Task: estimate the r²SCAN+rVV10 result for CrIrTe (Cmcm, orthorhombic).
Answer: states at Fermi level with spin-orbit coupling 0.47 per eV per atom

Task: estimate the DFT (r2SCAN) result for Hf4ZnGa11 (P4mm, tetragonal).
Answer: states at Fermi level with spin-orbit coupling 0.22 per eV per atom

Task: estimate the r²SCAN+rVV10 result for BaAgSb2 (P4/nmm).
Answer: states at Fermi level with spin-orbit coupling 0.70 per eV per atom

Task: estimate the DFT (r2SCAN) result for Pt3Ge2 (Cmcm).
Answer: states at Fermi level with spin-orbit coupling 0.37 per eV per atom